{"compound": "bare AlN (10-10) substrate", "system": "surface Al atom (bonded to 3 N, and to Cl of the adsorbate; 0.1 Å above the adsorbate-free surface's top heavy atom) beside reacted SiMe3Cl (split into C3H9Si (on Al and N) and Cl (on Al)), θ = 1.08 nm⁻²", "method": "PBEsol ΔSCF on r2SCAN+rVV10 geometries", "remark": "its lab check passed, but had no case like this; other products may be lower", "core-level Al 2p3/2 binding-energy shift (relative to the substrate's own line) [eV]": 0.99}
{"compound": "amorphous Al2O3 with 7.2 OH per nm²", "system": "surface Al atom (bonded to 5 O, and to O of the adsorbate; 2.0 Å below the adsorbate-free surface's top heavy atom) beside intact adsorbed iPrOH, coverage 0.90 per nm²", "method": "r2SCAN ΔSCF on r2SCAN+rVV10 geometries", "remark": "one small patch, and a learned potential made the glass; the surface is metastable, as it has a lower form", "core-level Al 2p3/2 binding-energy shift (relative to the substrate's own line) [eV]": 0.70, "initial-state part of the Al 2p3/2 shift (relative to the substrate's own line) [eV]": 0.56, "final-state (screening) part of the Al 2p3/2 shift (relative to the substrate's own line) [eV]": 0.14}
{"compound": "bare NiAl (110) substrate", "system": "surface Al atom (bonded to 6 Ni and 4 Al, and to Mg of the adsorbate; 0.1 Å below the adsorbate-free surface's top heavy atom) beside intact adsorbed MgCp2, θ = 1.08 nm⁻²", "method": "r2SCAN ΔSCF on r2SCAN+rVV10 geometries", "remark": "its lab check passed, but had no case like this; partly dissociated, with a bond stretched by over 18%", "core-level Al 2p3/2 binding-energy shift (relative to the substrate's own line) [eV]": -0.15, "initial-state part of the Al 2p3/2 shift (relative to the substrate's own line) [eV]": 0.07, "final-state (screening) part of the Al 2p3/2 shift (relative to the substrate's own line) [eV]": -0.22}
{"compound": "bare RuAl (110) substrate", "system": "surface Al atom (bonded to 6 Ru and 4 Al, and to B of the adsorbate; level with the adsorbate-free surface's top heavy atom) beside intact adsorbed BH3, θ = 1.00 nm⁻²", "method": "PBEsol ΔSCF on r2SCAN+rVV10 geometries", "remark": "its lab check passed, but had no case like this; partly dissociated, with a bond stretched by over 18%", "core-level Al 2p3/2 binding-energy shift (relative to the substrate's own line) [eV]": 0.31}
{"compound": "α-cristobalite SiO2(101) with 4.9 single silanols per nm²", "system": "Al atom (in C2H6AlO3; bonded to 2 C, and to 2 O of the surface) of the adsorbed product of the step O-AlMe2* + O3 → O-AlMe(CH2-OOOH)* (earlier: AlMe3 monomer binds at O-H and loses Me as CH4), coverage 0.61 per nm²", "method": "r2SCAN ΔSCF on r2SCAN+rVV10 geometries", "remark": "not checked against measurements; the product may have lower forms", "core-level Al 2p3/2 binding-energy shift (relative to Al bonded to 3 C in gaseous AlMe3) [eV]": 0.13, "initial-state part of the Al 2p3/2 shift (relative to Al bonded to 3 C in gaseous AlMe3) [eV]": 0.91, "final-state (screening) part of the Al 2p3/2 shift (relative to Al bonded to 3 C in gaseous AlMe3) [eV]": -0.78}